DFT results

## amorphous mixed oxide of indium, gallium and zinc in the atomic proportions 3:1:1, Zn atom (bonded to 4 O; 1.96 Å from the defect) at an O vacancy holding one H (charge +1; as H on metal; the missing O was bonded to 1 In and 3 Zn; nearest metals Zn at 2.0 Å, Zn at 2.1 Å, Zn at 2.4 Å, In at 2.5 Å and In at 3.0 Å)
r2SCAN results
remark: such values missed their lab check; a learned potential made the glass
C_Q (e²qQ/h) of ⁶⁷Zn: 27.5 MHz
quadrupole asymmetry parameter η: 0.44

## amorphous mixed oxide of indium, gallium and zinc in the atomic proportions 1:1:4, Zn atom (bonded to 3 O; to 4 O without the defect; 2.56 Å from the defect) at an O vacancy holding one H (charge +1; as H on metal; the missing O was bonded to 1 Ga and 3 Zn; nearest metals Ga at 1.7 Å, Zn at 1.9 Å, Zn at 2.5 Å, Zn at 2.6 Å and Zn at 3.2 Å)
r2SCAN results
remark: such values missed their lab check; a learned potential made the glass; includes a lasting rearrangement of the glass
C_Q (e²qQ/h) of ⁶⁷Zn: 57.0 MHz
quadrupole asymmetry parameter η: 0.68

## amorphous InGaZnO4 (a-InGaZnO4), Zn atom (bonded to 4 O at 1.95 to 2.02 Å), defect-free, quenched sample 3
r2SCAN results
remark: such values missed their lab check; a learned potential made the glass
C_Q (e²qQ/h) of ⁶⁷Zn: -14.9 MHz
quadrupole asymmetry parameter η: 0.67

## amorphous mixed oxide of indium, gallium and zinc in the atomic proportions 1:1:2, Zn atom (bonded to 4 O; 3.77 Å from the defect) at an O vacancy (charge +2; the missing O was bonded to 2 Ga and 1 Zn; nearest metals Ga at 2.1 Å, Zn at 2.4 Å, Zn at 3.1 Å, Ga at 3.2 Å and Zn at 3.5 Å)
HSE06 on r²SCAN geometries results
remark: such values missed their lab check; a learned potential made the glass
C_Q (e²qQ/h) of ⁶⁷Zn: 14.7 MHz